TiFeBiPbO6 [Imm2, no. 44] by r2SCAN+U => electron effective mass along b 0.96 m_e, electron effective mass me* along the a direction 1.9 m_e, me* along c 4.4 m_e
Ag2K2SiS4 [Fddd, no. 70] by DFT (r2SCAN) => electron effective mass me* along the a direction 0.28 m_e, me* along c 0.37 m_e, electron effective mass along b 0.41 m_e
Pb3Ga3SbSi2O14 [P321] by DFT (r2SCAN) => conduction-band effective mass parallel to the ab plane 0.50 m_e, me* along c 0.63 m_e
Sc3AsO7 [C2221, no. 20] by DFT (r2SCAN) => electron effective mass me* along the a direction 1.1 m_e, me* along c 1.5 m_e, electron effective mass along b 3.7 m_e
CoAc2TlO6 [P4mm, no. 99] by r2SCAN+U => conduction-band effective mass parallel to the ab plane 1.6 m_e, me* along c 1.3 m_e
Fe2YBr8 [Cm, no. 8] by r2SCAN+U+rVV10 => electron effective mass along b 14 m_e, me* along c 16 m_e
AuInSe2 [P-1] by r2SCAN+rVV10 => electron effective mass at 11° from the normal to the ab plane 0.20 m_e, electron m* at 19° relative to the a axis 0.25 m_e, effective electron mass along a direction 16° from [010] 0.47 m_e
CsPd2Cl5 [Pnma] by r2SCAN+rVV10 => electron effective mass me* along the a direction 1.3 m_e, electron effective mass along b 6.0 m_e, me* along c 16 m_e
Li2AlCO7P [P21/m, no. 11] by DFT (r2SCAN) => electron effective mass along b 14 m_e, effective electron mass at 10° to the a* axis 24 m_e, effective mass mn* for electrons 10° away from the c axis 43 m_e
ThNa2Rb2S4 [C2/m, no. 12] by r2SCAN+rVV10 => electron effective mass along b 0.67 m_e, me* along c 0.79 m_e
HfLa2Se5 [Pnma, no. 62] by DFT (r2SCAN) => electron effective mass along b 0.70 m_e, me* along c 0.77 m_e, electron effective mass me* along the a direction 0.93 m_e
Rb2NbI6O18 [R-3, no. 148] by DFT (r2SCAN) => conduction-band effective mass parallel to the ab plane 2.3 m_e, me* along c 4.4 m_e
NpBa3NaO6 [R-3c, no. 167] by DFT (r2SCAN) => conduction-band effective mass parallel to the ab plane 30 m_e, me* along c 12 m_e
WNa6N4 [P63mc, no. 186] by DFT (r2SCAN) => conduction-band effective mass parallel to the ab plane 5.3 m_e, me* along c 1.2 m_e
Sn2NpNiO8 [Cmmm, no. 65] by r2SCAN+U => electron effective mass along b 2.0 m_e, electron effective mass me* along the a direction 3.6 m_e
Mg5P8 [C2/m] by DFT (r2SCAN) => electron effective mass along b 0.24 m_e, electron effective mass along a direction 12° from [10−1] 0.30 m_e, electron effective mass along a direction 6° from [101] 0.43 m_e
HfCrTlSe4 [P2/m, no. 10] by r2SCAN+rVV10 => effective electron mass m*e (∥ [10−1]) 0.26 m_e, electron effective mass along b 0.26 m_e, electron effective mass along a direction 12° from [101] 33 m_e
GeSb4Se7 [P-3m1, no. 164] by r2SCAN+rVV10 => conduction-band effective mass parallel to the ab plane 0.15 m_e, me* along c 0.34 m_e
TlInP2S7 [C2] by r2SCAN+rVV10 => electron effective mass along a direction 23° from [10−1] 0.83 m_e, electron effective mass along b 1.5 m_e, electron effective mass along a direction 4° from [101] 1.7 m_e
BaCsSb [P63/mmc, no. 194] by r2SCAN+rVV10 => conduction-band effective mass parallel to the ab plane 0.37 m_e, me* along c 0.24 m_e
SmNdO2Se [P3m1, no. 156] by DFT (r2SCAN) => conduction-band effective mass parallel to the ab plane 0.57 m_e, me* along c 0.81 m_e
CoCs2I4 [Pnma, no. 62] by r2SCAN+U+rVV10 => electron effective mass me* along the a direction 19 m_e
C12H16B2Mg [P21/c] by r2SCAN+rVV10 => electron effective mass along b 2.2 m_e, effective electron mass at 2° to the a* axis 13 m_e, effective mass mn* for electrons 2° away from the c axis 38 m_e
SnGaSrH [P3m1, no. 156] by DFT (r2SCAN) => conduction-band effective mass parallel to the ab plane 0.17 m_e, me* along c 1.2 m_e
Cs2KNpF6 [R-3m] by DFT (r2SCAN) => conduction-band effective mass parallel to the ab plane 0.53 m_e, me* along c 0.49 m_e
AgBSe2 [P-1, no. 2] by r2SCAN+rVV10 => electron effective mass along a direction 3° from [111] 0.26 m_e, electron effective mass along a direction 19° from [10−1] 0.54 m_e, electron effective mass along a direction 13° from [01−1] 3.5 m_e
Hg2Na2PoO6 [C2/m, no. 12] by DFT (r2SCAN) => electron effective mass along a direction 5° from [10−1] 0.62 m_e, electron effective mass along b 0.91 m_e, electron effective mass along a direction 4° from [101] 1.3 m_e
In2BaSe4 [Cccm, no. 66] by r2SCAN+rVV10 => electron effective mass me* along the a direction 0.20 m_e, me* along c 0.49 m_e, electron effective mass along b 0.74 m_e
KRbSiSe2S [C2/m, no. 12] by r2SCAN+rVV10 => electron effective mass along a direction 20° from [101] 0.70 m_e, electron effective mass along b 0.74 m_e, electron effective mass along a direction 3° from [10−1] 2.4 m_e
Pa2ZnAcN5 [I4/mcm, no. 140] by DFT (r2SCAN) => conduction-band effective mass parallel to the ab plane 0.68 m_e, me* along c 3.9 m_e
PdFeKF6 [P312, no. 149] by r2SCAN+U => conduction-band effective mass parallel to the ab plane 19 m_e, me* along c 33 m_e
TbDyS2Cl2 [Pmm2] by r2SCAN+rVV10 => electron effective mass me* along the a direction 0.49 m_e, me* along c 0.77 m_e, electron effective mass along b 1.8 m_e